Computed values

According to PBE0-D3(BJ)//ωB97X-D3(BJ), SiOCl⁺ formation from gas-phase SiOClBr (e⁻ + SiOClBr → SiOCl⁺ + Br + 2e⁻) (remark: not checked against measurements) has an Eth (thermochemical, 0 K) of 13.00 eV. According to r2SCAN+rVV10, the etch step (*O)3Si(OH) + H2O(g) + NH3(g) → (*O)2Si(OH)2 + *OH + NH3(g) (H2O breaking the Si-O back bond, with NH3 as the proton's relay) on amorphous SiO2 with 4.1 OH per nm² (at the Si that starts bonded to O at 1.59, O at 1.62, O at 1.64 and O at 1.65 Å, whose 1.62 Å bond breaks, 1.45 nm² cell) (remark: one patch of a glass that a learned potential made; one site of one small amorphous model; the surface is metastable, as it has a lower form) has a zero-point energy correction to the co-adsorption energy of the two reactant molecules of 0.18 eV and a vibrational zero-point energy of the separated products relative to that of the separated reactants of 0.10 eV. According to CCSD(T)//ωB97X-D3(BJ), the gas-phase dissociation CH3CF2 → CF2 + CH3 (parent molecule: 1,1-difluoroethyl radical) (remark: not checked against measurements) has a bond dissociation energy D_0 of 2.48 eV. At the ωB97M-V/SMD//B3LYP-D4 with no outer waters level, [Ti(C2H4NO2)(OH)3(H2O)] dissolved in water (distorted octahedral, singlet, ligand bound by 1 O on N and 1 carbonyl O, protonated at amide N; ligand, in any protonation state: acetohydroxamate) shows an E_HOMO of -9.193 eV, an energy of the lowest unoccupied molecular orbital (which may be diffuse) of 0.700 eV, a ΔG_solv (implicit solvent) of -141.4 kJ/mol and an electric dipole moment of 14.35 D. According to ωB97X-D3(BJ), gaseous MnI(CO)2⁺ (sextet, cation of: dicarbonyliodomanganese) has a Mn-I internuclear distance of 2.447 Å, a manganese–carbon distance (centre to ligand) of 2.286 Å, a carbon–manganese–carbon angle of 117 deg and a bond angle ∠(C–Mn–I) of 122 deg. According to transition-state theory on r2SCAN+rVV10, the etch step *Al + *NH2 + HCl(g) + H2O(g) → *Al-Cl + H2O(g) + NH3(g) (HCl turning NH2 into NH3, with H2O as the proton's relay) on AlN(0001) with every outermost Al singly capped (NH2:NH3 = 3:1) (1.00 nm² cell) (remark: not checked against measurements; the polar slab has an unscreened field) has a base-10 logarithm of the forward rate constant in s⁻¹ at 25 °C, with an intermediate as the initial state of -9.7, a base-10 logarithm of the forward rate constant in s⁻¹ at 250 °C, with an intermediate as the initial state of 0.3 and a base-10 logarithm of the forward rate constant in s⁻¹ at 600 °C, with an intermediate as the initial state of 5.7. At the scalar-relativistic r2SCAN level, an isolated system of one neutral iron atom and one neutral krypton atom (lowest electronic state found, positive if the Kr end is positive) shows a dipole at 0.25 Å internuclear separation of 0.64 D, a dipole at 0.3 Å internuclear separation of 0.86 D, a dipole at 0.35 Å internuclear separation of 1.77 D, a dipole at 0.4 Å internuclear separation of 2.32 D, a dipole at 0.45 Å internuclear separation of 3.65 D and a dipole at 0.5 Å internuclear separation of 4.48 D. According to PBE0-D3(BJ)//ωB97X-D3(BJ), the reaction SiFBr(g) → SiBr(g) + F(g) (remark: not checked against measurements) has a bond dissociation energy D_0 of 6.05 eV. At the PBEsol on r2SCAN geometries level, Au on N's site in Ta2N in P-31m (the lowest of the inequivalent sites, rich limits set by the pure elements or spontaneous vacancies, ignoring other compounds) (remark: not checked against measurements) shows a solution energy of Au under Ta-rich conditions, relative to bulk Au of 5.92 eV and a solution energy of Au under N-rich conditions, relative to bulk Au of 9.09 eV. According to harmonic transition-state theory on optB88-vdW//rev-vdW-DF2, AlH(CH3)2(ads) → AlH(CH3)(ads) + CH3(ads) on θ-CuAl2(001) (Al termination, CH3 precoverage 6.8 nm⁻²) (1.46 nm² cell) (remark: the same calculation in rev-vdW-DF2 missed its lab check on clean surfaces' barriers; the surface itself rearranges; the layer rearranges into a higher form than its reference, and a lower one may exist; the saddle has no imaginary mode on a rigid slab) has a decadic logarithm of the forward rate coefficient in s⁻¹ at 200 °C of 6.0, a decadic logarithm of the forward rate coefficient in s⁻¹ at 300 °C of 7.1, a decadic logarithm of the forward rate coefficient in s⁻¹ at 400 °C of 8.0 and a common logarithm of the rate constant of the back reaction in s⁻¹ per site, at 300 °C and unit coverages of 9.4. At the transition-state theory with Eckart tunneling on PBE0-D3(BJ)//ωB97X-D3(BJ) level, the gas-phase ligand exchange Ni(CH2CHCH2)Cp + Al(CH3)3 → Ni(CH2CHCH2)(CH3) + Al(CH3)2Cp (remark: not checked against measurements; in ωB97M-V at 300 °C it's limited by the products' separation, so only an upper bound) shows a log10 k_HPL at 100 °C (k in cm³/molecule/s) of -26.6, a log10 k_HPL at 200 °C (k in cm³/molecule/s) of -22.7, a log10 k_HPL at 300 °C (k in cm³/molecule/s) of -20.1 and a log10 k_HPL at 400 °C (k in cm³/molecule/s) of -18.8. At the DLPNO-CCSD(T)/CBS//B3LYP-D4 plus ωB97M-V/SMD solvation with no outer waters level, the reaction [Au(NH3)(H2O)]⁺ + NH3 ⇌ [Au(NH3)2]⁺ + H2O in aqueous solution (remark: the same calculation in ωB97M-V/SMD missed its lab check; the method's mean absolute error on like measurements is 9.5 log units) shows a common logarithm of the equilibrium binding constant at 25 °C of 13.4. According to r2SCAN+rVV10, the reaction Si-O + HCl → Si-Cl + H-O of one molecule with one Si-O bond in carbon-doped oxide (SiCOH) with one CH3 for every three Si (amorphous Si30C10O55H30 model) (at one 1.63 Å bond picked for a low product, with the attacked Si bonded to 3 O and 1 C, and the leaving O to 2 Si at an angle of 151° to the bond) (remark: this method missed its lab check on reaction energies; the glass is a bond-switching model) has an energy of the product minus that of the free molecule plus the empty glass of -0.39 eV. According to ωB97M-V//ωB97X-D3(BJ), the gas-phase dissociation WH2Cl2⁻ → WH2Cl⁻ + Cl (remark: not checked against measurements) has a dissociation energy D_0 of 4.76 eV. According to r²SCAN, a silicon dangling bond (three carbon neighbors) with added fluorine near the interface between Al2O3 and the (0001) face of 4H-SiC (0.9 Å into the 4H-SiC from interface 1, the Si face, (0001), of 4H-SiC against Al2O3) (remark: one site in one model; the site was built around H, so may be tight; a lower structure may be missing; not checked against measurements) has a binding energy of F relative to a free F atom (positive if bound), charge state 0 before and after binding of 6.35 eV, an E_bind relative to an isolated F atom (Fermi energy at the 4H-SiC VBM, positive for exothermic binding) of 5.20 eV, an E_bind(F) (isolated-atom reference, exothermic positive, EF at midgap of 4H-SiC) of 6.35 eV and a binding energy relative to an isolated F atom with the Fermi level at the conduction band minimum of 4H-SiC (positive = bound) of 5.87 eV. At the ωB97M-V//r2SCAN+rVV10 level, InMe3 adsorbed on amorphous Al2O3 with 7.2 F per nm² (coverage 0.90 per nm², reacted: split into InC2H6 (on F) and CH3 (on Al), 1 In-C bond opened) (remark: not checked against measurements; one small patch, and a learned potential made the glass; the surface is metastable, as it has a lower form; other products may be lower) shows a reactive adsorption energy E_ads vs. gas-phase adsorbate (more negative = stronger binding) of -1.82 eV. At the ωB97M(2)//PBE0-D3(BJ) level, the gas-phase reaction SiEt(OMe)3 → SiH(OMe)3 + C2H4 (remark: not checked against measurements) shows an enthalpy of reaction at 298 K of 136.7 kJ/mol. At the r²SCAN level, Cr on Li's site in ferroelectric LiNbO3 in R3c shows a chromium Bader net charge at a total defect charge of +5 of 2.29 e, a chromium Bader net charge at a total defect charge of +4 of 2.21 e, a chromium Bader net charge at a total defect charge of +3 of 2.09 e and a chromium Bader net charge at a total defect charge of +2 of 1.88 e. At the scalar-relativistic MP2 level, an isolated system of one neutral calcium atom and one neutral bismuth atom (lowest electronic state found, head-on collision, by centre-of-mass energy) (remark: not checked against measurements) shows a distance of closest approach at 300 eV of 0.905 Å, a distance of closest approach at 1000 eV of 0.650 Å and a distance of closest approach at 3000 eV of 0.4563 Å. At the ωB97X-D3(BJ) level, gaseous TaCl4(NEt2)⁺ (doublet, cation of: tetrachloro(diethylamido)tantalum) (remark: the ion is at best metastable) shows an E_ZPE of 3.936 eV. According to r2SCAN+SOC + Boltzmann transport with a constant mean free path, rhenium monosilicide in No. 198 (r2SCAN structure) (remark: the same calculation in r2SCAN missed its lab check; the mean Hall coefficient's sign depends on the scattering that is assumed) has an apparent carrier concentration from the magnitude of the mean Hall coefficient at 295 K of 23.6 ×10²² cm⁻³ and a Hall mobility per nanometre of carrier mean free path (T = 295 K) of 0.191 cm²/(V s). At the r2SCAN+rVV10//rev-vdW-DF2 level, the reaction Ru(Me-amd)2(CO)2* → Ru(Me-amd)2(CO)* + CO* on Ru(0001) precovered with 12.6 Si per nm² (1.59 nm² cell, Me-amd: N,N'-dimethylacetamidinate) (remark: the same calculation in rev-vdW-DF2 missed its lab check on clean surfaces' barriers; the layer has a lower arrangement that the search missed; the surface itself rearranges; the layer rearranges into a lower form than its reference; the search may have missed a lower arrangement of the layer; DFT didn't follow the whole path; it binds differently on the clean surface) shows a change in transition-state energy from the clean surface, with both energies relative to the gas of 3.02 eV. At the ωB97M-V//ωB97X-D3(BJ) level, gaseous Rh(N2) (name: (dinitrogen)rhodium) shows a positive-ion energy change on relaxing from the neutral's geometry of -0.16 eV. At the HSE06 level, wurtzite GaN with Sc on 16.7% of the cation sites, with the dopants filling adjacent basal planes in turn (stress-free, Ga40Sc8N48 cell, single domain) (remark: not checked against measurements) shows an elastic tensor component C11 of 327 GPa, an elastic tensor component C12 of 127 GPa, an elastic tensor component C13 of 108 GPa, an elastic tensor component C33 of 338 GPa and an elastic tensor component C44 of 78 GPa. At the r2SCAN + T-matrix level, Ni replacing C (Ni_C) in 4H-carborundum in No. 186 (4H polytype, quasi-cubic (k) C site, neutral) (remark: not checked against measurements) shows a resonance frequency for phonon scattering of 4.0 THz. At the r2SCAN with semicore states level, a Ga atom (bonded to 5 O at 1.84 to 2.18 Å) in amorphous GaZnO_x (Ga/Zn = 5/1) (defect-free, quenched sample 2) (remark: such values missed their lab check; a learned potential made the glass; the sign means little, as η is near 1) shows a NQCC C_Q for Ga-71 of 16.4 MHz. According to r²SCAN, an In atom (bonded to 5 O; 3.97 Å from the defect) at interstitial H (charge -1; as H on metal; nearest metals Ga at 1.6 Å, Ga at 2.4 Å, Ga at 2.7 Å, Ga at 2.8 Å and Zn at 3.4 Å) in a-InGaZnO (In:Ga:Zn = 1:2:1) (remark: such values missed their lab check, which had only other elements; a learned potential made the glass; usually not the lowest form at this charge) has a ¹¹⁵In C_Q of -287 MHz and an electric-field-gradient (EFG) asymmetry η of 0.46. According to r2SCAN+rVV10, Ru on W's site beside a vacancy of Se in free-standing monolayer 2H-WSe2 (remark: a lower bound, as the guest's own compounds aren't counted; not checked against measurements) has a formation enthalpy of the neutral defect, ΔHf(q = 0), W-rich, Ru chemical potential set by hcp Ru of 2.83 eV and a formation enthalpy of the neutral defect, ΔHf(q = 0), Se-rich, Ru chemical potential set by hcp Ru of 2.02 eV. At the r²SCAN level, the O interstitial at the coincidence-lattice interface between Al3Sc(111) and Ti(0001) (one solute atom per 0.87 nm², matched at 1:4 surface cells, rotated by 0°, Ti strained by -1.6% and -1.6%) (remark: this method missed its lab check; an idealized interface, with no sites tried inside the Ti; the conductor would break within itself first) shows a Rice-Wang embrittlement energy per solute atom, signed negative for embrittlers and positive for cohesion enhancers, solute ending up on the Al3Sc fracture surface of -0.10 eV and a ΔW_sep/A, solute on the Al3Sc fracture surface of -0.02 J m-2. According to PBEsol, rock-salt Al0.67Sc0.33N doped with 16.7 at.% In (cation basis) (stress-free, one quasi-random Al24Sc16In8N48 cell) (remark: the same calculation in r2SCAN+rVV10 missed its lab check) has an energy difference from the wurtzite phase, E − E_wurtzite of 113.0 meV per formula unit. According to HSE06, W replacing Zr (W_Zr) in hafnium zirconate in No. 4 (an ordered alloy) (remark: spin-orbit coupling matters here, and is left out; less sure for a partly filled d or f shell; the host's gap may be too narrow) has a (2+/+) charge transition level above the VBM of 3.06 eV, a (2+/+) charge transition level below the CBM of 2.69 eV, a (+/0) charge transition level above the VBM of 3.44 eV, a (+/0) charge transition level below the CBM of 2.31 eV, a (0/-) charge transition level above the VBM of 4.74 eV and a (0/-) charge transition level below the CBM of 1.00 eV. At the PBEsol level, cleavage through a sheet of Mo on Co sites in the (0001) plane of Co in P63/mmc (4.78 Mo per nm² or 1 per 4 primitive cells of the plane, neutral cell, cut between atomic planes 1.98 Å apart, with Mo on the relaxed surface after cleaving) shows a Mo Bader charge of 0.48 e, a shortest Mo-Co interatomic distance of 2.459 Å, a Mo height above the topmost host atom of 0.08 Å and a μ(Mo) of 0.44 μ_B.